First-principles data

PET-OMat-S (machine-learned potential) predicts that trinickel silicide (Ni₃Si) in Pm3̄m, #221 has an average volume per atom of 10.7 Å3/atom.

PBEsol gives FeCoNi in I4mm, #107 an average volume per atom of 10.8 Å3/atom.